Task: estimate the CCSD(T) with measured sublimation enthalpies result for the reaction Rh(CH2CHCHCH2)Cp(g) + 19/2 O2(g) → Rh(s) + 9 CO2(g) + 9/2 H2(g) + H2O(g).
Answer: reaction enthalpy at 298 K -41.99 eV

Task: estimate the scalar-relativistic r2SCAN result for the Ne + Bi system (two neutral atoms in free space) (lowest state found, V(r)/(Z_1Z_2e²/4πε_0r)) (remark: not checked against measurements; lacks spin-orbit coupling, which matters here).
Answer: screening function (1.5 Å apart) 0.00168, screening function (1.6 Å apart) 0.00123, screening function (1.8 Å apart) 0.000719, screening function (2 Å apart) 0.000469, screening function (2.2 Å apart) 0.000278 and screening function (2.4 Å apart) 0.000163

Task: estimate the a collision-limit estimate on CCSD(T)//PBE0-D3(BJ) result for the gas-phase reaction Zr(MeCp)(OEt)3 → Zr(MeCp)(OEt)2 + OEt (remark: not checked against measurements).
Answer: log10 of an upper bound on the high-pressure rate constant in s⁻¹ (200 °C) -29.5, log10 of an upper bound on the high-pressure rate constant in s⁻¹ (300 °C) -20.8 and log10 of an upper bound on the high-pressure rate constant in s⁻¹ (400 °C) -14.6

Task: estimate the HSE06 hybrid DFT result for yttrium on the silicon site in β-Si₃N₄ (space group No. 176) (charge +1, spin 1, about Cs symmetry, nucleus: Si with 4 N at 1.73 to 1.75 Å, 3.32 Å from the atom with the most spin, mean of 2 alike).
Answer: net spin on the atom (in its Voronoi cell) 0.000 electrons, net s spin on the atom (in its PAW sphere) -0.001 electrons, net p spin on the atom (in its PAW sphere) -0.001 electrons and net d spin on the atom (in its PAW sphere) 0.001 electrons